Computed values

When the gas-phase reaction SeMe(vinyl) → SeMe + vinyl is calculated with PBE0-D3(BJ) (remark: not checked against measurements), the bond dissociation enthalpy at 298 K is 306.1 kJ/mol and the reaction entropy at 298 K and 1 bar is 170 J/(mol K).
When the reaction 1/2 [RhCl3]2(g) + 3 SiH2Cl2(g) → Rh(s) + 3 SiHCl3(g) + 3/2 H2(g) is calculated with ωB97M-V with measured sublimation enthalpies (remark: this method missed its lab check), the reaction enthalpy at 298 K is -5.12 eV.
When the reaction Ta(N(CH3)2)N* + H* → TaN* + HN(CH3)2* on N-terminated ε-TaN(10-11) is calculated with optB88-vdW//rev-vdW-DF2 (remark: this method puts whole depositions too far uphill), the reaction energy (each species adsorbed separately) is 0.97 eV.
When the reaction N-H* + MoO2Cl2 → N-MoO2Cl* + HCl on NH/TiN(111) (1 ML, adsorbed at the next-layer N sites) (lateral cell area: 0.93 nm²) is calculated with RPBE//r²SCAN+rVV10 (remark: r2SCAN+rVV10 missed its lab check on barriers; crowded by its periodic images; the adsorbed molecule is an ion), the activation barrier (from the adsorbed state) is 1.86 eV.
When the reaction O-[C4H12NSi]* + HfCpCl3 → O-Hf(C5H5)Cl2* + [C4H12NSi]Cl (HfCpCl3 = trichloro(cyclopentadienyl)hafnium) at a full inhibitor layer of bis(dimethylamino)dimethylsilane (bound by SiMe2(NMe2)2 + H* → SiC4H12N* + C2H7N; 2.1 per nm²), less one molecule per cell, on amorphous SiO₂ surface with an OH density of 4.1 nm⁻² (1.45 nm² surface unit cell, gas-phase pressure of 10 Pa) is calculated with transition-state theory on r²SCAN+rVV10 (remark: not checked against measurements; one patch of a glass that a learned potential made; the reference layer relaxed to a lower form; the slab has a lower form; with estimated vibrations), the log10 of the prefactor of the reaction from the adsorbed state in s⁻¹ (250 °C) is 12.6 and the log10 of the rate constant of the reaction from the adsorbed state in s⁻¹ (250 °C) is -4.2.
We ran ωB97M(2)//PBE0-D3(BJ) on gaseous PtBr4 (remark: a ground state's spin is unsure) and found that its energy of the broken-symmetry singlet relative to the triplet is 7.3 kJ/mol.
When atomic C adsorbed on Si/Ti-terminated C54-TiSi2(131) (axes a < b < c) is calculated with rev-vdW-DF2 (remark: this method missed its lab check; the surface itself rearranges), the formation energy (against CH4(g) and H2(g)) is 1.76 eV.
We ran ωB97M-V//r²SCAN+rVV10 on the reaction N-H* + Hf(NMe2)4 → N-Hf(NMe2)3* + HNMe2 (Hf(NMe2)4 = tetrakis(dimethylamido)hafnium) at a full inhibitor layer of bis(dimethylamino)dimethylsilane (bound by SiMe2(NMe2)2 + H* → SiC4H12N* + C2H7N; 2.0 per nm²), less one molecule per cell, on beta-Si₃N₄ (0001) with 6.0 OH and 6.0 NH groups per nm² (lateral cell area: 1.50 nm²) (remark: not checked against measurements; other bonds change too; the slab has a lower form) and found that its reaction energy (from the separated reactants to the adsorbed products) is -0.18 eV and its reaction energy (from the separated reactants to the separated products) is -0.61 eV.
When oxygen interstitial in melt-quenched amorphous InGaZnO₄ (3 K/ps) (charge -2, as an oxide ion, with O bonded to Ga at 1.94 Å, Zn at 2.01 Å, Zn at 2.05 Å, Zn at 2.13 Å) is calculated with r²SCAN (remark: a learned potential made the glass), the highest harmonic wavenumber of the defect's atoms, with the host held is 509 cm-1 and the Bader charge of that O is -1.30 e.
We ran optB88-vdW//rev-vdW-DF2 on NH* + O* → OH* + N* on the Ni-terminated δ-Ni₂Si(100) surface (b < a < c) (remark: the same calculation in rev-vdW-DF2 missed its lab check) and found that its activation barrier from the separately adsorbed reactants is 0.78 eV.
We ran LAK on r²SCAN geometries on a Zn atom (bonded to 5 O; to 4 O without the defect; 2.33 Å from the defect) at interstitial H (charge -1; as a hydroxyl; nearest metals Zn at 2.3 Å, Zn at 2.3 Å, Zn at 2.5 Å, In at 2.6 Å and Ga at 2.7 Å) in In-Ga-Zn oxide (amorphous, 5:1:6 metal atomic ratio) (remark: such values missed their lab check; a learned potential made the glass; it may ionize in a larger cell; metals trap two of the electrons, and in HSE06 such forms are almost never as stable as charge +1; includes a lasting rearrangement of the glass) and found that its quadrupole coupling C_Q of ⁶⁷Zn is 16.7 MHz.
We ran optB88-vdW//rev-vdW-DF2 on CHCHC(O)CHCCHC* → CCHC(O)CHCCHC* + H* on Ru(0001) (remark: not checked against measurements) and found that its reaction energy (each species adsorbed separately) is -0.32 eV.
When Ni diffusing by the vacancy mechanism in moly disilicide [I4/mmm, tetragonal] (at a Si lattice site with a paired Si vacancy, rich limits bounded by the pure elements or by spontaneously forming vacancies, no competing compounds included) is calculated with PBEsol on r²SCAN geometries (remark: the same calculation in r2SCAN missed its lab check; may not be converged with the cell's size; diffusion in real samples may be far faster), the activation energy of diffusion with equilibrium vacancies (Mo-rich) is 2.53 eV and the activation energy of diffusion with equilibrium vacancies (Si-rich) is 3.44 eV.
We ran RPBE//rev-vdW-DF2 on *SiClN(C(CH₃)(NCH₃))(CH₃) → *Me-amd + *SiCl on CoSi(100) (Co/Si-term.) (Me-amd: N,N'-dimethylacetamidinate) and found that its activation barrier from the adsorbed reactant is 0.01 eV.
We ran HSE06 on Ta on Mo's site beside O on S's site in free-standing monolayer 2H-MoS2 (remark: such sites, shapes and spins missed their lab check) and found that its distance from the O atom to its nearest neighbour, Ta (charge -1) is 2.04 Å and its Bader charge of the O atom (charge -1) is -1.14 e.
We ran optB88-vdW//r²SCAN+rVV10 on RuO4 adsorbed on a full inhibitor layer of 1,2,4-triazole (bound by triazole → C2H2N3* + ½ H2; 5.4 per nm²), less one molecule per cell, on Cu (111), bare (lateral cell area: 1.48 nm²) (remark: not checked against measurements; the inhibitors move aside, over an unknown barrier) and found that its molecular adsorption energy (negative if bound) is -2.47 eV.
We ran PBEsol ΔSCF on r²SCAN+rVV10 geometries on a surface Si atom (bonded to 3 Co and 2 Si, and to Sn of the adsorbate; 0.1 Å below the adsorbate-free surface's top heavy atom) beside reacted Sn(NMe2)4 (split into C6H18N3Sn (on Co and Si) and C2H6N (on Si)) on bare CoSi2(111), ending in a Si-Co-Si trilayer (coverage 0.91 per nm²) (remark: its lab check passed, but had no case like this; other products may be lower) and found that its core-level Si 2p3/2 binding energy (from the Fermi level, calibrated to one measured line) is 99.11 eV and its core-level Si 2p3/2 binding-energy shift (relative to the substrate's own line) is -0.46 eV.
When an O atom (bonded to 1 In and 2 Ga; 2.51 Å from the defect) (the lower in coupling of 2 such) at interstitial H (charge -1; as H on metal; nearest metals Ga at 1.6 Å, In at 1.9 Å, Ga at 2.7 Å, In at 2.9 Å and Ga at 3.0 Å) in amorphous In-Ga oxide (In:Ga = 1:1) is calculated with LAK on r²SCAN geometries (remark: such values missed their lab check; a learned potential made the glass; usually not the lowest form at this charge), the quadrupole coupling C_Q of ¹⁷O is 4.48 MHz.
We ran transition-state theory on HSE06-D3(BJ)//r²SCAN+rVV10 on the reaction C2H5* + H* → C2H6(g) (recombinative desorption) at two bonded surface atoms (Al-C2H5 and N-H) on otherwise uncovered (10-10) surface of AlN (1.23 nm² slab cell) (remark: r2SCAN+rVV10 missed its lab check on barriers) and found that its log10 of the rate constant of crossing the barrier in s⁻¹ (1100 °C) is 6.7, its log10 of the rate constant of crossing the barrier in s⁻¹ (1350 °C) is 7.7 and its log10 of the rate constant of crossing the barrier in s⁻¹ (1600 °C) is 8.5.
When an O atom (bonded to 2 In and 2 Ga; to 1 In and 2 Ga without the defect; 2.70 Å from the defect) at an O vacancy holding one H (charge +1; as H on metal; the missing O was bonded to 3 In and 1 Ga; nearest metals Ga at 1.8 Å, In at 2.3 Å, In at 2.4 Å, In at 2.8 Å and In at 3.7 Å) in amorphous indium-gallium oxide (3:1 In:Ga) is calculated with r²SCAN (remark: such values missed their lab check; a learned potential made the glass), the quadrupole coupling C_Q of ¹⁷O is -4.04 MHz and the field-gradient asymmetry η is 0.59.
We ran harmonic transition-state theory on RPBE//rev-vdW-DF2 on the decomposition SiFI₂* → SiI₂* + F* over Si-terminated PtSi(011), indexed with b < a < c and found that its log10 of the forward rate constant in s⁻¹ (200 °C) is 2.0, its log10 of the forward rate constant in s⁻¹ (300 °C) is 3.7, its log10 of the forward rate constant in s⁻¹ (400 °C) is 5.0 and its log10 of the backward rate constant in s⁻¹ (300 °C, per site at unit coverages) is 2.1.
When hydroxylated monoclinic HfO₂(-111) with 2.3 terminal OH, 2.3 bridging OH and 2.3 H₂O per nm², with HfCl₄ adsorbed (intact molecule, surface coverage 0.76 nm^-2) is calculated with r²SCAN+rVV10 (remark: a bond of the surface opens), the deformation energy of the surface is 2.06 eV, the deformation energy of the adsorbate is 2.08 eV, the interaction energy of the deformed adsorbate and surface is -6.99 eV, the nonlocal dispersion term of the adsorption energy is -0.66 eV, the zero-point energy change on adsorption is 0.03 eV and the highest harmonic wavenumber of the adsorbate is 340 cm-1.
We ran r²SCAN-D4//ωB97X-D3(BJ) on the gas-phase dissociative electron attachment e⁻ + GaMe(NEt2) → Ga(NEt2) + CH3⁻ (remark: not checked against measurements) and found that its thermochemical threshold energy at 0 K is 1.20 eV.
When Sc in an interstitial position (Scᵢ) in diamond cubic elemental silicon (lowest-energy structure taken separately for each charge) is calculated with HSE06, the lowest principal value of the elastic dipole (positive if it expands the crystal) (charge +2, Fermi level at the valence band top) is 9.4 eV, the middle principal value of the elastic dipole (positive if it expands the crystal) (charge +2, Fermi level at the valence band top) is 10.0 eV and the highest principal value of the elastic dipole (positive if it expands the crystal) (charge +2, Fermi level at the valence band top) is 10.0 eV.